First-principles data

Mg3Pt12Bi (space group No. 123), substitutional zinc on the platinum site (Zn_Pt) (site 3 of 5), 1 in 24 / r²SCAN / substitution energy -0.59 eV
rhombohedral potassium metaniobate (space group No. 160), substitutional selenium on the niobium site (Se_Nb), 1 in 9 / PET-OMat-S (machine-learned potential) / substitution energy 7.49 eV
SrMgGe (space group No. 62), substitutional antimony on the germanium site (Sb_Ge), 1 in 8 / LAK (remark: doubtful: it includes the strain energy of another functional's geometry) / substitution energy -0.35 eV
Mg3ZnO4 (space group P-43m), Cl substituting for O, 1 in 16 / MACE-MPA-0 (machine-learned potential) / substitution energy 2.79 eV
ordered PtSe1.6Te0.4 (space group No. 2), substitutional sulfur on the selenium site (S_Se) (site 1 of 4), 1 in 16 / rev-vdW-DF2 (remark: doubtful: it includes the strain energy of another functional's geometry) / substitution energy -0.18 eV
ordered Cs1.5Rb0.5CuP (space group No. 6), substitutional silicon on the phosphorus site (Si_P) (10-fold site), 1 in 8 / r2SCAN+D4 / substitution energy 2.09 eV
NaAg2PS4 (space group No. 121), substitutional arsenic on the phosphorus site (As_P), 1 in 4 / HSE06 / substitution energy 0.94 eV
aluminium antimonide (space group No. 205), substitutional mercury on the aluminum site (Hg_Al), 1 in 16 / PET-OMat-S+D3(BJ) (machine-learned potential) / substitution energy 0.35 eV
Sn2AsTe (space group R3m), Ge substituting for As, 1 in 7 / SG4 (remark: doubtful: it includes the strain energy of another functional's geometry) / substitution energy 0.08 eV
CuAl2-type AgIn2, substitutional sodium on the indium site (Na_In), 1 in 16 / r2SCAN+D3(BJ)-ATM+SOC (remark: doubtful: it includes the strain energy of another functional's geometry) / substitution energy -0.35 eV
SrBi2O6 (space group No. 162), substitutional phosphorus on the oxygen site (P_O), 1 in 18 / r²SCAN / substitution energy 1.94 eV
Zn7Al (space group No. 225), substitutional mercury on the aluminum site (Hg_Al), 1 in 4 / HSE06 / substitution energy 0.26 eV
CrAl3 (space group No. 139), substitutional molybdenum on the chromium site (Mo_Cr), 1 in 8 / LDA (remark: doubtful: it includes the strain energy of another functional's geometry) / substitution energy -0.68 eV
PtSi2 (space group No. 225), substitutional aluminum on the platinum site (Al_Pt), 1 in 16 / r2SCAN+SOC / substitution energy 3.23 eV
Ga5N4As (space group R3m), P substituting for N (site 2 of 4), 1 in 16 / r2SCAN+SOC / substitution energy 1.31 eV
Y2Cu3Zn4Al (space group No. 115), substitutional lead on the aluminum site (Pb_Al), 1 in 4 / WC (remark: doubtful: it includes the strain energy of another functional's geometry) / substitution energy 0.99 eV
FeCo6Al5 (space group No. 12), substitutional gallium on the aluminum site (Ga_Al) (site 3 of 3), 1 in 15 / PBEsol / substitution energy 0.54 eV
pyrite-type SiN2, substitutional tin on the silicon site (Sn_Si), 1 in 16 / HSE06 / substitution energy 5.13 eV
In3Ga2P5 (space group C2), Se substituting for P (site 1 of 3), 1 in 15 / HSE06 / substitution energy 0.85 eV
Zr5Ru (space group C2/m), Ti substituting for Zr (13-fold site), 1 in 30 / r²SCAN / substitution energy 0.24 eV
ordered MgSe0.5Te0.5 (space group No. 8), substitutional copper on the magnesium site (Cu_Mg) (site 4 of 4), 1 in 16 / PET-OMat-S (machine-learned potential) / substitution energy 2.33 eV
bismuth orthoborate (space group No. 14), substitutional antimony on the bismuth site (Sb_Bi), 1 in 8 / r2SCAN+D3(BJ)-ATM / substitution energy 0.23 eV
titanium(IV) telluride (space group No. 186), substitutional sulfur on the tellurium site (S_Te) (site 1 of 2), 1 in 16 / HSE06+D3(BJ) / substitution energy -1.02 eV
BiTeO4 (space group No. 1), substitutional lead on the bismuth site (Pb_Bi) (site 3 of 3), 1 in 8 / PET-OMat-S (machine-learned potential) / substitution energy 1.01 eV
ordered ZnSnP0.5Sb1.5 (space group No. 5), substitutional gallium on the zinc site (Ga_Zn), 1 in 8 / LDA (remark: doubtful: it includes the strain energy of another functional's geometry) / substitution energy 0.26 eV
In2GeSiO7 (space group No. 8), substitutional tin on the indium site (Sn_In), 1 in 6 / r2SCAN+D3(BJ)-ATM+SOC / substitution energy 1.78 eV
alpha-PbO2-type germanium(IV) oxide (space group No. 60), substitutional bismuth on the germanium site (Bi_Ge), 1 in 8 / WC (remark: doubtful: it includes the strain energy of another functional's geometry) / substitution energy 3.72 eV
CuAu-type NiPt, substitutional niobium on the nickel site (Nb_Ni), 1 in 16 / HSE06 (remark: doubtful: it includes the strain energy of another functional's geometry) / substitution energy -1.65 eV
Sb4Te3 (space group No. 166), substitutional cadmium on the antimony site (Cd_Sb) (3-fold site), 1 in 16 / MACE-MPA-0 (machine-learned potential) / substitution energy 0.24 eV
In3Sn4 (space group No. 139), substitutional gallium on the indium site (Ga_In) (next to 8 In and 4 Sn), 1 in 15 / r²SCAN (remark: doubtful: it includes the strain energy of another functional's geometry) / substitution energy 0.25 eV
NaBTiO4 (space group I-4), In substituting for B, 1 in 5 / HSE06 (remark: doubtful: it includes the strain energy of another functional's geometry) / substitution energy 3.46 eV
L12 TiIr3, substitutional manganese on the iridium site (Mn_Ir), 1 in 24 / r²SCAN / substitution energy 0.29 eV